Simulation summary

| Crystal | Space group | Method | Result |
|---|---|---|---|
| Hf9InAl2 | P4/mmm | r2SCAN | colour parameter L* 82; CIELAB a* (+ red, − green) -1; colour coordinate b* 5; chroma C* 5 |
| C10H16B2Cl6P2 | Cmc21, #36 | r2SCAN+rVV10 | m_e* 4.10 m0 |
| HfTaMoIr | F-43m, #216 | r2SCAN | average Bader charge of Hf 1.55 e; average Bader charge of Ta 1.08 e; average Bader charge of Mo -0.53 e; average Bader charge of Ir -2.11 e |
| Ba2SrAl2Sb4 | C2/m, #12 | r2SCAN+rVV10 | average Bader charge of Ba 1.32 e; average Bader charge of Sr 1.39 e; average Bader charge of Al 1.58 e; average Bader charge of Sb -1.79 e |
| Hf(BH4)4 | P-43m, #215 | r2SCAN + SOC | spin-orbit-induced spin splitting in the valence band 0.00 meV; spin splitting of the conduction band 0.00 meV |
| SrAg9Sn2 | R-3m, #166 | r2SCAN | average Bader charge of Sr 1.44 e; average Bader charge of Ag -0.18 e; average Bader charge of Sn 0.10 e |
| Mg4IrPt3 | P4/mmm, #123 | r2SCAN | optical absorption per unit volume of a small spherical particle in water between 400 and 700 nm 19 μm²/μm³; optical absorption per unit volume of a small spherical particle in water between 700 and 1350 nm 3.7 μm²/μm³ |
| AuV2S4 | Imm2 | r2SCAN | electron effective mass for density of states calculations 8.8 m0; N_C (300 K) 6.5e+20 cm^-3; energy separation to the next conduction band of the same spin 0.00 eV; hole effective mass m_h* 4.1 m0; hole DOS effective mass 4.8 m0; valence band effective density of states N_v at 300 K 2.7e+20 cm^-3 |
| Ba6Te3SeBr2 | C2/m | r2SCAN+rVV10 | EFG tensor eigenvalue V_zz for Se -2.61 ×10²¹ V/m²; EFG asymmetry parameter η at the Se site 0.10; EFG tensor eigenvalue V_zz for Br -2.61 ×10²¹ V/m²; EFG asymmetry parameter η at the Br site 0.02; magnitude of the Br quadrupole coupling constant 19.5 MHz; highest pure quadrupole resonance frequency of bromine 9.74 MHz |
| NdCo9Si2 | I41/amd, #141 | r2SCAN | orbital-resolved DOS at E_F for Nd 5d (eV⁻¹ per Nd atom) 0.61; orbital-resolved DOS at E_F for Co 3d (eV⁻¹ per Co atom) 0.67; orbital-resolved DOS at E_F for Si 3p (eV⁻¹ per Si atom) 0.39 |
| ZrVAs | I4/mmm, #139 | r2SCAN | C11 197 GPa; C12 132 GPa; C13 100 GPa; C33 252 GPa; C44 77.4 GPa; C66 151 GPa |
| BaLaSe2 | P63/mmc, #194 | r2SCAN+rVV10 | ħω_p 3.27 eV; RMS Fermi velocity 5.10 ×10⁵ m/s; ρ·λ 24.3 ×10⁻¹⁶ Ω m²; minimum plasma energy ħω_p 3.18 eV; largest intraband plasma frequency 3.43 eV; product of resistivity and electron mean free path along the most favourable axis 21.4 ×10⁻¹⁶ Ω m² |
| Rb3PO4 | Pnma | r2SCAN | theoretical band gap 4.42 eV |
| La2NiRh | Fm-3m, #225 | r2SCAN | optical absorption per unit volume of a small spherical particle in water between 400 and 700 nm 15 μm²/μm³; optical absorption per unit volume of a small spherical particle in water between 700 and 1350 nm 5.2 μm²/μm³ |
| K3YOs2O9 | P-3m1, #164 | r2SCAN | theoretical band gap 0.00 eV |
| HfZrAs | P-62m | r2SCAN | DOS(E_F) 0.47 per eV per atom |